Calculated properties

At the PBEsol+DMFT level, Fe2Sr2NaN3 (Cc, #9) (keeping the NaBa2Fe2N3 lattice) shows a highest long-lived on-site d-electron moment in the paramagnetic (PM) phase of 2.944 μB and a largest unscreened (instantaneous) d-shell local moment of 3.152 μB.

At the M06-SX level, MoPbSe3Te (Pm, #6) shows a calculated bandgap of 0.00 eV.

According to DFT (PBEsol), Pt3GeS4 (Pmm2, #25) (keeping the Ni3GeS4 lattice) has a calculated bandgap of 0.00 eV.

At the r2SCAN meta-GGA level, Al2NiIr2CoHf2 (P-4m2, #115) shows a D_calc of 12.76 g cm⁻³, a mean distance to the closest neighbouring atom of 2.677 angstrom, a unit-cell edge length a of 4.374 angstrom, a unit cell dimension c of 6.209 angstrom and an average nearest-neighbor distance at the 8-coordinate Co site of 2.679 angstrom.

According to r²SCAN-L, Au4MgCa (F-43m, #216) has a cell volume per atom of 20.6 A^3/atom.

According to DFT-LDA, In2Ge2O5 (P-3m1, #164) (remark: doubtful: the gap is so narrow that the bands may be inverted) has a hole effective mass (harmonic mean over directions) of 1.129 m_0.

At the HISS level, IrRuLaAsP (C222, #21) shows a cell volume per atom of 18.3 A^3/atom.

At the PBEsol+D3(BJ) level, C4H6S4 (P2_1/c, #14) (remark: doubtful: it includes the strain energy of another functional's geometry) shows a ΔE_f of -0.03 eV/atom.

At the PBEsol+SOC level, PbCo2Mn (Fm-3m, #225) (uniaxial strain ∥ [001]: +0.75%) shows a DOS within ~0.2 eV of E_F of 0.366 states/eV per atom, a largest on-site spin moment of 3.228 μB and a largest magnitude of the atomic orbital moment μ_L of 0.042 μB.

According to DFT (PBEsol), RhZnSi2 (P4/nmm, #129) has a cell volume per atom of 14.3 A^3/atom.

At the DFT (PBEsol) level, Pb3Cd4S6Se (R3m, #160) shows a hole effective mass (harmonic mean over directions) of 1.281 m_0.

According to HSE06+D3(BJ), gray As (uniaxial strain ∥ [1-100]: +1%) has a calculated bandgap of 0.00 eV. In the lab, unstrained As (grey amorphous) shows a band gap of 1.2 eV (300 K).

At the DFT-LDA level, SiSn (F-43m) shows a ΔE_f of 0.14 eV/atom.

According to DFT (PBEsol), VRhCoPt (Pmmm) has a frequency of the lowest Γ-point optical mode (negative values denote imaginary frequencies) of 97.86 cm^-1.

According to DFT (PBEsol), In2Ca3O5Se (P4/mmm, #123) has a cell volume per atom of 16.2 A^3/atom.

According to HSE06 hybrid DFT, V2MnBaK2O8 (P-3m1, #164) (biaxially strained by +2% in the (11-20) plane, cell otherwise fixed) has a calculated bandgap of 3.99 eV.

At the r2SCAN meta-GGA level, V2Se3 (R-3c, #167) (remark: not the ground state; doubtful) shows a D_calc of 6.084 g cm⁻³, a mean distance to the closest neighbouring atom of 2.476 angstrom, a unit-cell edge length a of 6.180 angstrom, a unit cell dimension c of 16.77 angstrom and an average nearest-neighbor distance at the 4-coordinate Se site of 2.504 angstrom.

At the r2SCAN meta-GGA level, Ir4Rh5Ni (P4/mmm) shows a unit-cell edge length a of 2.701 angstrom, a unit cell dimension c of 18.73 angstrom, a D_calc of 16.30 g cm⁻³, a mean distance to the closest neighbouring atom of 2.658 angstrom, a shortest Ni–neighbor distance in the first coordination shell of 2.571 angstrom and a longest Ni–neighbour distance in the first coordination sphere of 2.701 angstrom.

At the DFT-LDA level, CsRbO2 (C2/c) (on the lattice of CsKO2) shows an average electron effective mass of 0.83 m_0.

At the PET-MAD-S 1.6 (machine-learned potential) level, WZr2Ge2 (P4/mbm, #127) shows an elastic stiffness coefficient c44 of 103.1 GPa, a Poisson's ratio (Hill) of 0.216, a polycrystalline longitudinal sound velocity of 5.351 km/s, a S-wave velocity of the polycrystalline material of 3.219 km/s and a Debye characteristic temperature from elastic data of 406.6 K.

At the MACE-MPA-0 (machine-learned potential) level, PtBaRb2O4 (I-4m2, #119) shows an elastic stiffness coefficient c11 of 71.43 GPa, an elastic stiffness coefficient c12 of 73.95 GPa, an elastic stiffness coefficient c13 of 15.12 GPa, an elastic stiffness coefficient c33 of 65.52 GPa and an elastic stiffness coefficient c44 of 6.98 GPa.

At the DFT (PBEsol) level, VCo2Si2 (I4/mmm, #139) shows an elastic stiffness coefficient c33 of 371.0 GPa, an elastic stiffness coefficient c44 of 61.88 GPa, a Poisson's ratio (Hill) of 0.324, a polycrystalline longitudinal sound velocity of 7.113 km/s, a S-wave velocity of the polycrystalline material of 3.629 km/s and a Debye characteristic temperature from elastic data of 528.1 K.

At the r2SCAN meta-GGA level, Mg3SnO4 (R-3m, #166) shows a ΔE_f of -2.37 eV/atom.

According to r2SCAN meta-GGA, InBa2Te4 (P2_1/m, #11) ((001) in-plane biaxial strain of +2%) has a longest Ba–neighbour distance in the first coordination sphere of 4.292 angstrom and a (001) out-of-plane strain of -1.580 %.

At the OFR2 level, Al3Ru3NbTi (Pmm2, #25) shows a cell volume per atom of 14.6 A^3/atom.

At the HISS level, AlNi4U (F-43m, #216) shows a cell volume per atom of 12.9 A^3/atom.

At the revTPSS level, CaCsSbCl6 (P312, #149) shows an average electron effective mass of 1.45 m_0.

At the PET-OMat-S (machine-learned potential) level, NiTi (P4/nmm, #129) shows a ΔE_f of -0.33 eV/atom. When NiTi (phase not stated) is measured, the formation enthalpy is -67.8 kJ/mol.

According to r2SCAN meta-GGA, Zn4PbTe5 (R-3m, #166) (at 3 GPa) (remark: doubtful) has a DOS within ~0.2 eV of E_F of 0.223 states/eV per atom.

According to r2SCAN meta-GGA, Sn2AuPdAg2 (P4/nmm, #129) (keeping the Cu2PdAuSn2 lattice) has a mean distance to the closest neighbouring atom of 2.607 angstrom and an average nearest-neighbor distance at the 12-coordinate Ag site of 2.822 angstrom.

According to HSE12, Ga2Cu2La (P4/nmm, #129) has a DOS within ~0.2 eV of E_F of 0.470 states/eV per atom.

At the HSE06 hybrid DFT level, NiTaB (Cmcm, #63) (at 8 GPa) shows a calculated bandgap of 0.00 eV.